DFT results

| compound | case | method | remark | Arrhenius activation energy Ea,des for desorption of the intact molecule, T = 400 °C [eV] | log10(ν_des / s⁻¹) for desorption of the intact molecule at 400 °C | log10 of the molecular desorption rate constant in s⁻¹ at 250 °C | log10 of the molecular desorption rate constant in s⁻¹ at 400 °C | log10 of the molecular desorption rate constant in s⁻¹ at 550 °C |
|---|---|---|---|---|---|---|---|---|
| bare Mo(110) | MoO2Cl2 adsorbed on a full inhibitor layer of bis(dimethylamino)dimethylsilane (bound by SiMe2(NMe2)2 → SiC6H17N2* + ½ H2; 2.0 per nm²), 1.54 nm² cell | transition-state theory on r2SCAN+rVV10 | not checked against measurements; the adsorbed precursor is ionized, so this holds only at about one per cell; with estimated vibrations | 1.30 | 16.4 | 3.8 | 6.7 | 8.4 |